Computed values

third transition state in the aqueous cleavage of the Si-O bond of Si(OSi(OH)3)2(OH)-OSi(OH)3 (a cluster model of SiO2) by water (helped by H3PO4), 3 further explicit waters, etchant at 1 mol/L, associative path; at this point: Si-O breaks | ωB97M-V/SMD//B3LYP-D4 | Si-O WBO (bond to leaving group): 0.21 | IAO atomic charge at the Si centre: 1.93 e | leaving O atom charge (IAO): -0.88 e
Si3N4(10-10) (β), bare then modified, 2 N ⟶ 3 O at 0.8 nm⁻², recoil ejection of SiO from the surface, kick along the outward normal to the group SiO as a whole with ligands that it shared with its neighbours, which has 3 Si-N and 1 O-Si bonds to the surface and whose Si lies 1.21 Å below the highest atom, 1.32 nm² cell at 0 K | r²SCAN+rVV10 on r²SCAN geometries (remark: not checked against measurements) | energy to remove a neutral SiO fragment to infinity without any relaxation: 12.23 eV
bare tetragonal SrTiO3(001), TiO2-ended, ordered monolayer of C6H6O (R-OH → RO* + H*, R = phenyl, H* on a surface anion), 2.2 molecules per nm², 2 per cell | optB88-vdW on rev-vdW-DF2 geometries (remark: not checked against measurements) | per-molecule reaction energy ΔE_r (from the uncoated surface and gaseous reactant, ΔE_r < 0 favorable): -2.06 eV
α-alumina, C(Al)-C(O) complex, charge 0, spin 1/2, about C1 symmetry, nucleus: O with 4 Al at 1.83 to 2.00 Å, 2.6 Å from the atom with the most spin | HSE06 | isotropic hyperfine parameter a for ¹⁷O: -30.7 MHz | uniaxial hyperfine constant b of the oxygen-17 nucleus (A∥ = a + 2b): -9.03 MHz | C_Q(¹⁷O): 2.34 MHz | quadrupolar asymmetry parameter η_Q: 0.54 | net unpaired spin inside the atomic Voronoi polyhedron: 0.055 electrons | PAW-sphere s spin population of the atom: 0.004 electrons
ZnTe (F-43m) with a substitutional lithium concentration of 1.1×10²¹ cm⁻³ (6.25% of the zinc sublattice), periodic array of neutral dopants, at the undoped r2SCAN+rVV10 lattice, no spin-orbit coupling | HSE06 on r²SCAN geometries (remark: not checked against measurements) | rigid-band E_V − E_F of the undoped host at the same hole density: 0.255 eV | DOS at the Fermi level in the rigid-band approximation (undoped host, same hole density): 6.8e+21 per eV per cm³
initially clean α-MoO3(010) surface after adsorption of 7.0 HF molecules per nm², removal of one surface atom as H2O(g), 1.29 nm² cell | r²SCAN+rVV10 (remark: not checked against measurements; a rebuilt layer, which a real surface needn't reach; an upper bound; the slab may be too thin) | lowest removal energy found among the sites, with any ligands supplied by the surface: 0.92 eV
cubic Nb (niobium) (Im-3m, No. 229), freestanding 1.17 nm thick membrane with (110) surface orientation, made, 5 atomic layers, with 6.4 F atoms/nm² adsorbed in an ordered layer on the top face | RPBE on rescaled r²SCAN geometries (remark: this method missed its lab check on elements' work functions) | average work function of the top and bottom surfaces: 4.36 eV
the gas-phase dissociative electron attachment e⁻ + La(NH2)(OEt)2 → La(OEt)2⁻ + NH2 | ωB97M-V//ωB97X-D3(BJ) (remark: not checked against measurements) | thermodynamic threshold (T = 0 K): 3.31 eV
O vacancy near the a-Al2O3/SnO(001) interface, 2.7 Å into the SnO from interface 1 | r²SCAN+rVV10 (remark: one site in one model; one charge is only metastable; includes a wider rearrangement of the stack; a lower state of another sort isn't counted; the same calculation in HSE06 missed its lab check) | (+2/+1) charge transition level above the VBM of SnO: 0.82 eV | (+2/0) charge transition level above the VBM of SnO: 0.73 eV
orthorhombic IrSi (iridium monosilicide) (Pnma, No. 62), free-standing [001] NW (diameter 1.07 nm), 40 atoms per repeat, as Ir20Si20 | r2SCAN (remark: not checked against measurements) | energy per atom relative to the bulk crystal at 0 K: 0.758 eV/atom | surface excess energy based on nominal area at 0 K: 2.30 J/m2
the reaction Ni(PF3)2* → Ni(PF3)* + PF3* on Ni/Si-terminated NiSi(010) (axes b < a < c) | optB88-vdW//rev-vdW-DF2 (remark: this method puts whole depositions too far uphill) | ΔE_r (each adsorbed species calculated separately): -0.54 eV
reaction NiO(iPr-dad)* → NiO* + iPr-dad* on Ni(111), iPr-dad: 1,4-diisopropyl-1,4-diazabutadiene | harmonic transition-state theory on optB88-vdW//rev-vdW-DF2 (remark: the same calculation in rev-vdW-DF2 missed its lab check on barriers) | lg(k_fwd/s⁻¹) at 200 °C: 0.2 | lg(k_fwd/s⁻¹) at 300 °C: 2.4 | lg(k_fwd/s⁻¹) at 400 °C: 3.9 | log10 of the reverse rate coefficient in s⁻¹ per surface site at 300 °C, for unit coverages of the reacting species: 9.8
free-standing (111) slab of nonpolar orthorhombic (Pbcn) ZrO2 with 5 cation layers, indexed on a 5.0 × 5.6 × 5.2 Å cell, with 2 × (O replaced by NH) on each face per 48 Å² cell | PBEsol on r²SCAN+rVV10 geometries (remark: not checked against measurements; the Pbcn crystal isn't quite a minimum; the bare film is only metastable; it may have no barrier to the lower form; only metastable) | E_sub per O replaced by NH (referenced to the clean slab, NH3 consumed, H2O formed, negative if favored): 1.135 eV
the reaction MoO2Cl2* + B* → MoO2Cl* + BCl* on Mo(321) precovered with 16.2 B per nm², 1.11 nm² cell | optB88-vdW//rev-vdW-DF2 (remark: the same calculation in rev-vdW-DF2 missed its lab check on clean surfaces' barriers; it may split as it lands; the barrier may be far too high, as the path may not begin at the reactant's lowest pose; the surface itself rearranges; the layer rearranges into a higher form than its reference, and a lower one may exist; the search may have missed a lower arrangement of the layer) | activation energy E_a (reference: reactants adsorbed separately): 1.40 eV
BH3 on Cl-precovered Rh(211) (5.6 Cl/nm²), 1.07 nm² cell | rev-vdW-DF2 | net charge of the adsorbed species by Bader analysis: -0.07 e | ΔWF on adsorption: -0.22 eV | largest harmonic frequency of the adsorbed species: 1702 cm-1
polar orthorhombic (Pca21) Hf0.5Zr0.5O2, (101) film at +2% biaxial strain, one quasi-random Hf16Zr16O64 cell, uniform polarization reversal with the polar and spacer layers swapping roles | HSE06 on r²SCAN+rVV10 geometries (remark: not checked against measurements; may be too low, as this method's own top may lie elsewhere; another path to the same state is lower) | polarization switching barrier: 39.6 meV per formula unit
0.5 ML O(3-fold hollow)/W(110)-(2×1), Cl atom (bonded to 3 W of the surface) of the adsorbed product of the step HfCl4 → HfCl3* + Cl*, coverage 0.88 per nm² | r²SCAN ΔSCF on r²SCAN+rVV10 geometries (remark: its lab check passed, but had no case like this; the product may have lower forms) | Cl 2p3/2 core-level binding energy (CLBE, Fermi-level reference, aligned to one measured peak): 199.18 eV
zinc- and silicon-codoped wurtzite Al0.67Sc0.33N, with 2.08% and 2.08% of cation sites occupied, respectively, stress-free, one quasi-random Al30Sc16SiZnN48 cell, lowest unconstrained path found for polarization reversal in 48 formula units | r2SCAN (remark: not checked against measurements) | polarization switching barrier: 59.7 meV per formula unit
amorphous ternary oxide containing indium and gallium in a mole ratio of 2 to 1, Ga atom (bonded to 5 O; 4.00 Å from the defect) at an O vacancy (charge 0; the missing O was bonded to 1 In and 2 Ga; nearest metals In at 1.8 Å, Ga at 1.8 Å, Ga at 2.7 Å, Ga at 3.0 Å and In at 3.6 Å) | LAK on r²SCAN geometries (remark: such values missed their lab check; a learned potential made the glass; the structure isn't a minimum in HSE06; it may ionize in a larger cell) | NQCC C_Q for Ga-71: 12.5 MHz
cubic Al (aluminum) (Fm-3m, No. 225), random distribution of Ti on the Al sublattice, 2.9 per 100 lattice sites | PBEsol | ρ_calc: 2.83 g/cm3 | volume dilatation referred to a perfect lattice of as many sites (uncertain by no less than 0.5 percentage points): -0.3 %
Ge(110) surface with all other sites capped by H, band of the bend of GeH bonded to three Ge (2 modes per cell) beside the reacting site before the step SiH2Cl2(g) → SiHCl2* + H* (at two bonded surface atoms (bare Ge and bare Ge)), 1.4 nm² cell | r²SCAN+rVV10 (remark: not checked against measurements) | IR intensity per cell with the field normal to the surface: 1.5 km/mol
amorphous ternary oxide containing indium and zinc in a mole ratio of 1 to 3, O atom (bonded to 3 In and 1 Zn; 2.78 Å from the defect) at interstitial H (charge -1; as a hydroxyl; nearest metals In at 2.4 Å, In at 2.5 Å, Zn at 2.6 Å, Zn at 2.8 Å and In at 3.0 Å) | LAK on r²SCAN geometries (remark: such values missed their lab check; a learned potential made the glass; it may ionize in a larger cell; metals trap two of the electrons, and in HSE06 such forms are almost never as stable as charge +1) | ¹⁷O quadrupole coupling C_Q (eQV_zz/h): 4.08 MHz
bare AlN (10-10) substrate, surface Al atom (bonded to 3 N, and to W of the adsorbate; 0.1 Å above the adsorbate-free surface's top heavy atom) beside reacted W(CO)6 (split into C6O5W (on Al and N) and O (on Al)), coverage 1.08 per nm² | r²SCAN ΔSCF on r²SCAN+rVV10 geometries (remark: its lab check passed, but had no case like this; other products may be lower) | E_B(Al 2p3/2) − E_B(substrate Al 2p3/2): 1.13 eV | Al 2p3/2 BE shift from the substrate line (initial-state part only): 1.39 eV | Al 2p3/2 XPS shift due to final-state effects, measured from the substrate's own peak: -0.26 eV
short-circuited RuO2(100)/Hf0.5Zr0.5O2(001)/RuO2(100) capacitor with a polar Pca2_1 film and O-terminated electrodes, 8 cation planes thick, ordered alloy, rutile RuO2 strained to fit the film, abrupt single-domain model, polarization counted from cubic fluorite, with 1/2 H added for each outermost cation at its top interface, at the top electrode | spin-polarized r²SCAN+rVV10 on geometries relaxed without spin (remark: the same calculation in r2SCAN+rVV10 missed its lab check; an electrode reconstructed; sensitive to spin; includes any change in the interface's bonding) | Δφ_Bn on switching P from pointing toward the electrode to pointing away from it: 0.93 eV
an extra Tl atom in porous organosilicate glass (SiCOH) with two methyl groups to three Si, charge 0, mean over cells' lowest sites | r2SCAN (remark: not checked against measurements; the glass is a bond-switching model) | E_sol vs. bulk Tl: 1.66 eV | solution energy (atomic Tl reference): -0.42 eV
WO3 with an amorphous structure, one H2 molecule, at one cell's bottleneck, centred 3.05 Å from the nearest atom of the undisturbed glass, closest contact H to O 3.07 Å, at the transition state | r²SCAN+rVV10 (remark: a learned potential made the glass; its cells are open ones, with large voids; a lower path may be missing; the top is approximate, as no saddle converged) | molecular Bader charge: 0.00 e | molecular bond length: 0.744 Å | greatest distance moved by any atom of the glass: 0.02 Å | ΔE_strain of the amorphous host: 0.00 eV
hexagonal Ti (titanium) (P63/mmc, No. 194), Cd(Ti) defect | optB86b-vdW on r²SCAN geometries (remark: not checked against measurements) | Cd defect formation energy (reference: elemental bulk Cd): 0.17 eV
gaseous Ga(OMe)2, name: dimethoxogallium | G0W0@ωB97X-D3(BJ)//ωB97X-D3(BJ) (remark: not checked against measurements) | ionisation energy of occupied level 7, counted from the highest, degenerate levels grouped: 12.1 eV | ionisation energy of occupied level 8, counted from the highest, degenerate levels grouped: 14.3 eV | ionisation energy of occupied level 9, counted from the highest, degenerate levels grouped: 15.1 eV | ionisation energy of occupied level 10, counted from the highest, degenerate levels grouped: 15.4 eV | ionisation energy of occupied level 11, counted from the highest, degenerate levels grouped: 15.5 eV | ionisation energy of occupied level 12, counted from the highest, degenerate levels grouped: 15.7 eV
rutile SnO2, rhenium dopant on a tin site, charge +2, spin 1/2, about D2h symmetry, nucleus: O with 1 Re at 1.94 Å and 2 Sn at 2.14 to 2.17 Å, 1.94 Å from the atom with the most spin, mean of 4 alike | r²SCAN on HSE06 geometries | C_Q(¹⁷O): 3.25 MHz | net unpaired spin inside the atomic Voronoi polyhedron: 0.037 electrons
reaction Al(CH3)3* → Al(CH3)2* + CH3* on Al/Ni-terminated NiAl(110) precovered with 3.0 Me-amd per nm², 1.64 nm² cell, Me-amd: N,N'-dimethylacetamidinate | harmonic transition-state theory on optB88-vdW//rev-vdW-DF2 (remark: the same calculation in rev-vdW-DF2 missed its lab check on clean surfaces' barriers; the saddle has no imaginary mode on a rigid slab) | lg(k_fwd/s⁻¹) at 200 °C: -5.5 | lg(k_fwd/s⁻¹) at 300 °C: -3.0 | lg(k_fwd/s⁻¹) at 400 °C: -1.3 | log10 of the reverse rate coefficient in s⁻¹ per surface site at 300 °C, for unit coverages of the reacting species: 1.9 | log10(s_r) at 300 °C, with s_r the reactive sticking coefficient without blocking by the layer: -14.6
epi-Si0.5Ge0.5 on (001) Si with no strain relaxation, Si vacancy (charge -1; spin moment 1 μB; 2.1 Å into the Si0.5Ge0.5 from the interface; nearest its centre are Ge at 2.0 Å, Si at 2.0 Å and Ge at 2.0 Å) in a stack | PBEsol on HSE06 geometries (remark: atoms' shifts narrowly missed their lab check; one small model of the interface) | initial-state Si 2p binding energy shift due to the defect, for a single atom 4.5 Å from the defect centre: -0.20 eV
gas-phase dissociative ionization e⁻ + Mg(OH)(dmap) → Mg(OH) + dmap⁺ (rearranged) + 2 e⁻, dmap: 1-dimethylamino-2-propoxo | PBE0-D3(BJ)//ωB97X-D3(BJ) (remark: not checked against measurements) | thermodynamic threshold (T = 0 K): 9.02 eV